Compound, Space group, System, Theory, Remark, Result
isolated neutral Tc–Hg atom pair, -, "lowest potential curve found, separated-atom asymptote set to zero", scalar-relativistic Hartree-Fock, not checked against measurements, interaction energy (1.5 Å apart) 39.46 eV; interaction energy (1.6 Å apart) 28.01 eV; interaction energy (1.8 Å apart) 13.61 eV; interaction energy (2 Å apart) 6.693 eV; interaction energy (2.2 Å apart) 3.402 eV; interaction energy (2.4 Å apart) 1.868 eV
ZnInGaO4, R3m, "Gd_{Zn} center, chemical potentials referenced to the elemental phases", r²SCAN with HSE06 band edges, the guest's 4f shell is frozen; not checked against measurements, formation energy with Fermi level in mid gap -5.07 eV; most stable charge with Fermi level in mid gap 1 e
ScBr3* + AlCl2* -> AlBrCl2* + ScBr2* on Al/Sc-terminated Al3Sc (111), -, -, RPBE//rev-vdW-DF2, "the barrier may be too low, as DFT didn't follow the whole path; the top lies below the separated reactants or products", activation barrier from the separately adsorbed reactants 0.76 eV
isolated neutral Ar–Ag atom pair, -, for the lowest-energy unrestricted determinant found, scalar-relativistic r²SCAN, -, expectation value of S² (0.25 Å apart) 0.76; expectation value of S² (0.3 Å apart) 0.76; expectation value of S² (0.35 Å apart) 3.76; expectation value of S² (0.4 Å apart) 0.75; expectation value of S² (0.45 Å apart) 0.75; expectation value of S² (0.5 Å apart) 0.76
monoclinic HfO2, -, "Mo_{i} center, charge +2, spin 1, about Ci symmetry, nucleus: Hf with 7 O at 2.03 to 2.23 Å, 3.83 Å from the atom with the most spin, mean of 2 alike", DD-PBE0 on HSE06 geometries, hardly checked against measurements for such a metal; the ground state is unsure; the isotropic part lacks core polarization, isotropic ¹⁷⁷Hf hyperfine coupling a 6.17 MHz; axial ¹⁷⁷Hf hyperfine coupling b (A∥ = a + 2b) 0.39 MHz
"a-SiC:H (42 at.% H, Si40C44H60)", -, "one CH4 molecule, energetically preferred site in one glass model, centered 2.2 Å from the nearest atom of the unperturbed network, closest approach H–H at 1.89 Å, guest at rest", r²SCAN+rVV10, the glass is a bond-switching model, harmonic wavenumber of the guest with the glass held still (7th highest mode) 1330 cm-1; harmonic wavenumber of the guest with the glass held still (8th highest mode) 1320 cm-1; harmonic wavenumber of the guest with the glass held still (9th highest mode) 1310 cm-1; harmonic wavenumber of the guest with the glass held still (10th highest mode) 330 cm-1; harmonic wavenumber of the guest with the glass held still (11th highest mode) 310 cm-1; harmonic wavenumber of the guest with the glass held still (12th highest mode) 310 cm-1
zincite (ZnO), -, "Li_{Zn}–Vac_{O}, charge -1, atom: O with 1 Li at 1.90 Å and 3 Zn at 1.93 to 1.94 Å, 1.9 Å from the defect", PBEsol ΔSCF on r²SCAN geometries, such values missed their lab check, core-level O 1s binding-energy shift (relative to the perfect crystal) -0.87 eV
a-TiO2 slab with 4.1 surface OH per nm², -, "reaction O-H* + HfCl4 → O-HfCl3* + HCl at a full inhibitor layer of pyridine (bound by pyridine + H* → C5H6N*; 1.4 per nm²), less one molecule per cell,, 1.46 nm² surface unit cell", r²SCAN+rVV10, one patch of a glass that a learned potential made, Bader charge of the reacting H atom at the transition state 0.47 e; Bader charge of the reacting Hf atom at the transition state 2.54 e; Bader charge of the reacting Cl atom at the transition state -0.52 e
amorphous Ga2O3 network, -, "one He atom, most stable location in one simulation box, center-to-nearest-atom distance in undisturbed glass: 2.44 Å, shortest contact: He···Ga 2.46 Å", rev-vdW-DF2 on r²SCAN+rVV10 geometries, not checked against measurements; a learned potential made the glass, "solution energy (from the free gas, negative if bound) 0.25 eV"
WOF4_ads + BH2_ads → WOF3_ads + BH2F_ads over W(110), -, -, r²SCAN+rVV10//rev-vdW-DF2, the same calculation in rev-vdW-DF2 missed its lab check, activation barrier from the separately adsorbed reactants 0.89 eV
short-circuited VN(111)/Hf0.5Zr0.5O2(111)/VN(111) capacitor with a ferroelectric Pca2_1 film and V-terminated electrodes, -, "6 cation planes thick, ordered alloy, rock-salt VN strained to fit the film, abrupt single-domain model, polarization counted from cubic fluorite, planes counted from the interface that the polarization points away from", r²SCAN+rVV10, not checked against measurements; the electrode is strained by up to 6.9%; an electrode reconstructed, density of states at the Fermi level in cation plane 1 0.080 per eV per cation; density of states at the Fermi level in cation plane 2 0.0045 per eV per cation; density of states at the Fermi level in cation plane 3 0.00033 per eV per cation; density of states at the Fermi level in cation plane 4 0.00051 per eV per cation; density of states at the Fermi level in cation plane 5 0.0070 per eV per cation; density of states at the Fermi level in cation plane 6 0.099 per eV per cation
a-SiO2 slab with 4.1 surface OH per nm², -, "MoOCl4 adsorbed on a full inhibitor layer of trimethoxy(propyl)silane (bound by Si(nPr)(OMe)3 + H* → SiC5H13O2* + CH4O; 2.8 per nm²), at a gas pressure of 10 Pa, in a 1.45 nm² simulation cell", transition-state theory on rev-vdW-DF2//r²SCAN+rVV10, not checked against measurements; one patch of a glass that a learned potential made; the slab has a lower form; with estimated vibrations, "log10 of the equilibrium fractional coverage by the intact molecule, ignoring reactions (400 °C) -10.0"
amorphous Al2O3 with 7.2 F per nm², -, "Cl atom (bonded to Zr, and to Al of the surface) of intact adsorbed ZrCl4, coverage 0.90 per nm²", PBEsol ΔSCF on r²SCAN+rVV10 geometries, "its lab check passed, but had no case like this; one small patch, and a learned potential made the glass; the surface is metastable, as it has a lower form; a bond of the surface opens", "core-level Cl 2p3/2 binding energy (from the vacuum level of the adsorbate-free surface, calibrated to one measured line) 205.55 eV"
gas-phase reaction SbMe2(OEt) → SbMe2 + OEt, -, -, ωB97M(2)//PBE0-D3(BJ), not checked against measurements, bond dissociation enthalpy at 298 K 298.1 kJ/mol
the gas-phase dissociative electron attachment e⁻ + MoClI → MoI + Cl⁻, -, -, CCSD(T)//ωB97X-D3(BJ), not checked against measurements, thermochemical threshold energy at 0 K 0.30 eV
1L-GeSe in the SnS-type phase, -, "at -2% biaxial strain, in a form with the polar displacement turned along the zigzag axis, on the polar form's lattice", DFT-PBEsol, not checked against measurements, energy relative to the polar form 10.68 meV per 4-atom cell
HfZrO4, Pc, "Mn on Hf's site, net spin 4 μB at charge -1 and 5 μB at charge -2", DD-r²SCAN, such values missed their lab check, emission width at 0 K (electron capture at charge -1) 0.64 eV
hydroxylated monoclinic ZrO2 (-111) surface with a bridging OH density of 4.5 nm⁻², -, "reaction MoCl5 → MoCl4* + Cl* at a full inhibitor layer of aniline (bound by aniline + OH* → C6H6N* + H2O; 2.3 per nm²), 1.33 nm² surface unit cell", rev-vdW-DF2//r²SCAN+rVV10, not checked against measurements; an unconfirmed saddle; other bonds change too, "transition-state energy (relative to the separated reactants) -1.49 eV; activation barrier (from the adsorbed state) 0.01 eV; shift of the transition-state energy by the inhibitor (inhibited less uninhibited surface, each at its best site) 0.98 eV"
TiN, Fm-3m, "Si randomly substituted for Ti, defect-to-lattice-site ratio 5.8:100, corresponding to 12% of the titanium positions", r²SCAN on PBEsol geometries, -, density of states at the Fermi level 0.38 states/(eV atom)
non-crystalline In-Zn oxide of metal composition In:Zn = 1:2, -, "O atom (neighbours Zn at 1.91 Å (which has 4 O), Zn at 1.94 Å (4 O), Zn at 1.97 Å (4 O), Zn at 2.01 Å (4 O)), undefected host, quenched structure no. 2", r²SCAN ΔSCF, not checked against measurements; a learned potential made the glass, core-level O 1s binding-energy shift (relative to its element's mean in the defect-free film) 0.28 eV
gaseous MoO2Cl2(py), -, name: dichlorodioxo(pyridine)molybdenum, ωB97M-V//ωB97X-D3(BJ), not checked against measurements, vertical ionization energy 10.41 eV; adiabatic ionization energy (the cation is rearranged) 9.16 eV; vertical electron affinity 1.75 eV; adiabatic electron affinity 2.32 eV; anion vertical detachment energy 2.71 eV
beta-Sn [010](101) STGB, -, -, RPBE, not checked against measurements; the cut leaves faces that lie above the crystal's plain ones, work of separation 0.56 J/m²
Ru, P63/mmc, "freestanding (0001) thin film (t = 0.64 nm), slab of 3 atomic layers, ordered F adlayer (7.9 atoms/nm²) on the top surface", PBEsol on rescaled r²SCAN geometries, not checked against measurements, "adsorption energy per F atom (against ½ F2, negative if bound, without zero-point energy) -2.98 eV"
zinc-blende GaP, F-43m, "W on Ga's site, net spin 1 μB at charge 0 and 0 μB at charge -1", DFT-r2SCAN, such values missed their lab check, emission width at 0 K (electron capture at charge 0) 0.12 eV; emission width at 0 K (hole capture at charge -1) 0.12 eV